Calculated properties

When La3SnP4 (No. 221) is calculated with r2SCAN, the mean atomic volume is 26.9 Å³ per atom. We ran MS2 on YTiB4 (No. 71) (remark: doubtful: it includes the strain energy of another functional's geometry) and found that its formation energy per atom is -0.71 eV per atom. When Tl6MoO12 (R-3) is calculated with revPBE0, the mean atomic volume is 13.6 Å³ per atom. When SiSSe (No. 9) (using the GeSSe cell parameters) is calculated with r2SCAN, the mean NN distance is 2.204 Å and the mean bond length between the Si site and its 4 nearest neighbours is 2.228 Å.